Simulation summary

Q: What does RPBE ΔSCF on r2SCAN+rVV10 geometries give for a surface Ti atom (bonded to 5 N, and to C of the adsorbate; 0.1 Å above the adsorbate-free surface's top heavy atom) beside intact adsorbed HCHO on bare TiN(100) (coverage 0.86 per nm²) (remark: its lab check passed, but had no case like this)?
A: The XPS chemical shift of Ti 2p3/2 from the substrate component is 0.20 eV.

Task: estimate the PBEsol ΔSCF on r2SCAN+rVV10 geometries result for a surface Ti atom (bonded to 5 O, and to N of the adsorbate; 1.4 Å below the adsorbate-free surface's top heavy atom) beside intact adsorbed HfCp(NMe2)3 on hydroxylated anatase TiO2 (001) facet with 4.7 singly coordinated OH groups per nm² (areal coverage of 0.78 per square nanometer) (remark: its lab check passed, but had no case like this; the real surface's full reconstruction is left out; at best metastable, as a reacted form is lower; less sure, as electrons probably drifted into a level that the hole pulls down; less sure for a transition metal in a compound).
Answer: XPS chemical shift of Ti 2p3/2 from the substrate component -0.22 eV